RPBE//r2SCAN+rVV10 gives the etch step (*C)3Si• + SF6(g) → (*C)3SiF + SF5(g) (the dangling bond taking F from SF6) on 4H-SiC(0001), with one H on each top Si atom (0.98 nm² cell) (remark: r2SCAN+rVV10 missed its lab check on barriers; on the hexagonally stacked one of this polytype's two terraces; semilocal DFT tends to lower or remove radicals' barriers) an activation barrier (from the adsorbed state) of 0.16 eV, a transition-state energy (relative to the separated reactants) of 0.15 eV, a reverse barrier (from the adsorbed products) of 2.57 eV and an overall barrier (largest rise from any state to a later one, desorption included) of 0.16 eV.
HSE06-D3(BJ)//r2SCAN+rVV10 predicts that the reaction O-H* + AlCl3 → O-AlCl2* + HCl (first ligand exchange) on hydroxylated monoclinic ZrO2(-111), with 4.5 bridging OH per nm² (1.33 nm² cell) (remark: r2SCAN+rVV10 missed its lab check on barriers; no saddle was found) has an activation barrier (from the adsorbed state) of 1.60 eV.
HSE06-D3(BJ)//r2SCAN+rVV10 gives the etch step (*O)SiF3 + HF(g) + HF(g) → *OH + HF(g) + SiF4(g) (HF breaking the last Si-O back bond, with a second HF as the proton's relay; once the site has reacted with 2 HF) on α-quartz SiO2(10-10) with 7.6 vicinal silanols per 100 Å² (1.31 nm² cell) (remark: r2SCAN+rVV10 missed its lab check on barriers; a higher saddle may lie on the way; the saddle covers only a later part of the step) an activation barrier (from the adsorbed state) of 1.74 eV and a transition-state energy (relative to the separated reactants) of 0.63 eV.
rev-vdW-DF2//r2SCAN+rVV10 predicts that the reaction O-H* + WF6 → O-WF5* + HF (first ligand exchange) on AlN (10-10) surface, OH:Al = 1:1 and H:N = 1:1 in the top layer, OH on Al and H on N (0.93 nm² cell) (remark: r2SCAN+rVV10 missed its lab check on barriers; other bonds change too) has an activation barrier (from the adsorbed state) of 0.30 eV and an overall barrier (largest rise from any state to a later one, desorption included) of 0.66 eV.
rev-vdW-DF2//r2SCAN+rVV10 gives the reaction N2H4(g) + H* → N2H3* + H2(g) (exchange with a surface group; the molecule's H atom bonds to the surface group's H atom, and the rest of the molecule stays on the surface) at a surface In atom on hydrogen-covered InN(0001) (H on three top atoms in four, 1.30 nm² cell) (remark: not checked against measurements; other bonds change too) an activation barrier (from the adsorbed state) of 0.79 eV, a transition-state energy (relative to the separated reactants) of -0.92 eV, a reverse barrier (from the adsorbed state) of 0.67 eV and an overall barrier (largest rise from any state to a later one, desorption included) of 0.79 eV.
RPBE//r2SCAN+rVV10 gives the reaction O-H* + O-TaCl4* → (O)2TaCl3* + HCl (later ligand exchange; following O-H* + TaCl5 → O-TaCl4* + HCl; the grafted Ta is bonded to one O and one OH of the surface) on amorphous InGaZnO4 with 6.9 × 10¹⁴ OH groups/cm² (1.16 nm² cell) (remark: r2SCAN+rVV10 missed its lab check on barriers; a lower path may exist; one patch of a glass that a learned potential made) an activation barrier of 0.70 eV, a reverse barrier (from the adsorbed products) of 0.27 eV and an overall barrier (largest rise from any state to a later one, desorption included) of 0.70 eV.
rev-vdW-DF2//r2SCAN+rVV10 predicts that the etch step (*F)2GaF2 → the surface without it + GaF3(g) (GaF3 leaving; once the site has reacted with 3 F2) on bare GaSb(110) (1.58 nm² cell) (remark: not checked against measurements; other bonds change too; the products lie above the transition state; the saddle covers only part of the step) has an activation barrier of 0.41 eV and an overall barrier (largest rise from any state to a later one, desorption included) of 1.62 eV.
HSE06-D3(BJ)//r2SCAN+rVV10 gives the reaction CH3* + H* → CH4(g) (recombinative desorption) at two bonded surface atoms (Ga-CH3 and N-H) on otherwise clean GaN(10-10), strained by −1.5% in its plane (1.28 nm² cell) (remark: r2SCAN+rVV10 missed its lab check on barriers) an activation barrier of 2.48 eV and a reverse barrier (from the adsorbed products) of 1.00 eV.
HSE06-D3(BJ)//r2SCAN+rVV10 predicts that the reaction PH2C(CH3)3(g) → PHC(CH3)3* + H* (dissociative adsorption; PHC(CH3)3 goes to the Ga atom and H to the As atom) at the two atoms of one dimer (bare Ga and bare As) on bare GaAs(001)-c(4×4)α (the dimer is the middle one of its block, 1.28 nm² cell) (remark: r2SCAN+rVV10 missed its lab check on barriers) has an activation barrier (from the adsorbed state) of 1.58 eV, a transition-state energy (relative to the separated reactants) of 0.05 eV and a reverse barrier of 0.92 eV.
RPBE//r2SCAN+rVV10 gives the reaction O-H* + In(NMe2)3 → O-In(NMe2)2* + HNMe2 (first ligand exchange) on hydroxylated β-Ga2O3(010) surface (5.8 terminal OH nm⁻², 5.8 bridging OH nm⁻²) (1.37 nm² cell) (remark: r2SCAN+rVV10 missed its lab check on barriers; a barrierless path may exist; a more strongly bound state lies off this path) an activation barrier (from the adsorbed state) of -0.27 eV.
rev-vdW-DF2//r2SCAN+rVV10 predicts that the etch step (*AsH)(*Cl)InCl2 → the surface without it + InCl3(g) (InCl3 leaving; once the site has reacted with 3 HCl) on InAs(110) at zero adsorbate coverage (1.57 nm² cell) (remark: not checked against measurements; it's only for a move to another site; the saddle may be that of another motion) has an activation barrier of 0.58 eV, a reverse barrier (from the adsorbed products) of 0.58 eV and an overall barrier (largest rise from any state to a later one, desorption included) of 1.59 eV.
r2SCAN+rVV10 predicts that the ligand transfer O* + PCl3 → O-PCl2* + Cl*, which hands Cl to a top Ti atom (originally bonded to 5 O) on pristine rutile TiO2(110) (1.15 nm² cell) (remark: not checked against measurements; a higher saddle may lie on the way; a lower path may exist; a spin crossing wasn't calculated; its electronic state is in doubt; other bonds change too; sensitive to the slab's thickness; the saddle covers only a later part of the step; the surface has already gained unpaired spins) has an activation barrier (from the adsorbed state) of 0.01 eV and an overall barrier (largest rise from any state to a later one) of 0.01 eV.